DFT results

With r²SCAN ΔSCF on r²SCAN+rVV10 geometries, we obtain for an O atom (bonded to H and C, and to 2 La of the surface) of intact adsorbed HCOOH on bare hexagonal La2O3(0001) (coverage 0.83 per nm²) (remark: its lab check passed, but had no case like this; the substrate's O line converged slowly; at best metastable, as a reacted form is lower; a bond of the surface opens) an O 1s core-level shift excluding final-state screening, relative to the same line of the substrate of 2.36 eV. With r²SCAN ΔSCF on r²SCAN+rVV10 geometries, we obtain for an O atom (in H5O3Si2; bonded to O and Si; accepting an H bond from O) of the adsorbed product of the step O-SiH2(SiH3)* + O3 → O-SiH(SiH3)(OOOH)* (earlier: Si3H8 binds at O-H and loses SiH3 as SiH4) on α-cristobalite SiO2(101) with 4.9 single silanols per nm² (coverage 0.61 per nm²) (remark: not checked against measurements; the product may have lower forms) an initial-state contribution to the O 1s core-level shift relative to O bonded to O in gas-phase O3 of -1.43 eV. Calculations on an O atom (in a molecule with no bond to the surface; bonded to C; accepting 2 H bonds from O) of intact adsorbed butanal on hydroxylated α-Al2O3(0001), with 15.3 bridging OH per nm² (coverage 0.73 per nm²) with r²SCAN ΔSCF on r²SCAN+rVV10 geometries yield an O 1s core-level shift excluding final-state screening, relative to the same line of the substrate of 2.16 eV.